Calculated properties

bare RuAl(110), Cl atom (in Cl4Mo; bonded to Mo, and to Al and Ru of the surface) of reacted MoCl5 (split into Cl4Mo (on Al and Ru) and Cl (on Al and Ru)), coverage 1.00 per nm² by RPBE ΔSCF on r²SCAN+rVV10 geometries (remark: not checked against measurements; other products may be lower) → core-level Cl 2p3/2 binding-energy shift (relative to Cl bonded to H in gaseous HCl, after adding the adsorbate-free surface's work function) -4.01 eV
pristine α-Al2O3(0001), Cl atom (in Cl3Hf; bonded to Hf, and to Al of the surface; Cl-Hf 2.67 Å, Cl-surface Al 2.30 Å) of the adsorbed product of the step HfCl4 → HfCl3* + Cl*, coverage 0.73 per nm² by PBEsol ΔSCF on r²SCAN+rVV10 geometries (remark: not checked against measurements; the product may have lower forms) → core-level Cl 2p3/2 binding-energy shift (relative to Cl bonded to Hf in gaseous HfCl4) -1.91 eV